DFT results

- KNbSe2 (P6_3/mmc): optB88-vdW shear modulus (Hill average) 39.05 GPa, Young's modulus (Hill average) 96.40 GPa, elastic constant C11 110.3 GPa, elastic constant C12 37.73 GPa, elastic constant C13 30.81 GPa
- CsMg4SbAs2 (P4/mmm): DFT (PBEsol) volume 28 Å³ per atom
- LiOsF6 (R-3): DFT-LDA (remark: doubtful: it includes the strain energy of another functional's geometry) energy of formation -2.2 eV per atom
- Mg4TeSeS10 (P-1), at p = 1 GPa: HSE06 hybrid DFT density of states within about 0.4 eV of the Fermi level 0.139 states/eV per atom
- NpBi (Fm-3m): HSE12s (remark: doubtful: the cell is unstable against strain in DFT) elastic constant C11 185.1 GPa, elastic constant C12 3.58 GPa, elastic constant C44 -21.70 GPa
- Sr2Cu2Cr2TeS5 (Pm): SCAN+rVV10 (remark: doubtful) hole mass (harmonic mean over directions) 1.072 m_e
- Ti6C3S2 (C2/m), (100)-plane biaxial strain: +2%: HSE06 hybrid DFT density of states within about 0.4 eV of the Fermi level 0.364 states/eV per atom, energy relative to the unstrained cell 9.340 meV/atom, mean in-plane stress, positive in tension 5.702 GPa
- Ni4RhAl5 (P4/mmm): PET-OMat-S (machine-learned potential) (remark: without LO-TO splitting) top optical phonon 369 cm⁻¹